First-principles data

monoclinic CsK<sub>2</sub>TlCl<sub>4</sub> (P2/m), +2.4% biaxial strain in (001), no Poisson relaxation / PBEsol (remark: without LO-TO splitting) / top optical phonon 144 cm⁻¹